Computed values

hydroxylated (101) face of α-cristobalite SiO2 with 4.9 OH nm⁻² present as single silanols, band of the torsion of OH bonded to Si (mixed with the bend of OH bonded to Hf; the lower in wavenumber of 2 such; one mode per cell) at the reacting site before the step O-Hf(C5H5)(OH)2* + H2O → O-Hf(OH)3* + CpH (earlier: HfCp(NMe2)3 binds at O-H and loses NMe2 as HNMe2, then H2O replaces the grafted group's NMe2 with OH, releasing HNMe2 (twice)), 1.6 nm² per periodic cell by rev-vdW-DF2 (remark: such values missed their lab check in r2SCAN+rVV10; less sure, as it couples to atoms that were held) → harmonic vibrational frequency 746 cm^-1